Simulation summary

With r2SCAN, we obtain for the (100) surface of La2W2O9 [P-1] a γ<sub>surf</sub> of 0.61 J/m².

With r2SCAN, we obtain for the (103) surface of TaRu2 [Pnma] a WF of 4.26 eV.

Calculations on the magnesium beryllium tin arsenide MgBeSn<sub>2</sub>As<sub>4</sub> [I-4, #82] with Boltzmann equation in r2SCAN+rVV10 yield a wave-like tunneling fraction of the lattice thermal conductivity at 300 K from the Boltzmann transport equation with r2SCAN of 0.27 %, a κ<sub>ph</sub> anisotropy ratio (max/min, 300 K, r2SCAN-BTE) of 1.10, a minimum principal component of κ<sub>ph</sub>(300 K) from the BTE at the r²SCAN level of 14.98 W m-1 K-1, an average frequency-normalised phonon linewidth at 300 K (Boltzmann transport, r2SCAN) of 0.56 % and a lattice thermal conductivity (κ<sub>xx</sub> + κ<sub>yy</sub> + κ<sub>zz</sub>)/3 at 300 K (r2SCAN, BTE) of 15.94 W m-1 K-1.

Calculations on stannite CuZn<sub>2</sub>GaSe<sub>4</sub> [I-42m, #121] with r2SCAN+rVV10 yield a lattice contribution to the thermal conductivity at 300 K, maximized over direction (Boltzmann equation, r2SCAN functional) of 10.91 W m-1 K-1.

Calculations on HgCrO<sub>4</sub> (mercury(II) chromate) [Cmcm, #63] with HSE06 yield a calculated energy gap of 2.70 eV.

Calculations on the (0 0 1) facet of palladium telluride Pd<sub>2</sub>Te [Pnma, #62] with r2SCAN yield a γ<sub>surf</sub> of 0.54 J/m².

With rev-vdW-DF2, we obtain for PrNHCl [P6<sub>3</sub>mc, #186] (remark: 4f moments left out) a net magnetic moment μ of 0.00 Bohr magnetons per atom.

With r2SCAN, we obtain for Na<sub>2</sub>In<sub>2</sub>GeS<sub>6</sub> [Cc, #9] a net magnetic moment μ of 0.00 Bohr magnetons per atom.

Calculations on Ca<sub>2</sub>Pd<sub>6</sub>As<sub>2</sub>P<sub>3</sub> [I4/mmm, #139] with r2SCAN yield a net magnetic moment μ of 0.00 Bohr magnetons per atom.

Calculations on AlSiSe<sub>3</sub> [R-3, #148] with r2SCAN yield a ΔE<sub>f</sub> of -0.73 eV atom⁻¹.

Calculations on the molybdenum nickel phosphide Mo<sub>2</sub>Ni<sub>3</sub>P [P6<sub>3</sub>/mmc, #194] with r2SCAN yield a ΔE<sub>f</sub> of -0.32 eV atom⁻¹.

With anisotropic Eliashberg theory in r2SCAN, we obtain for the Ti-Cu-Al compound TiCuAl<sub>2</sub> [P4/mmm, #123] an anisotropic Eliashberg T<sub>c</sub> (r2SCAN, with any spin-orbit correction) of 0.0 K.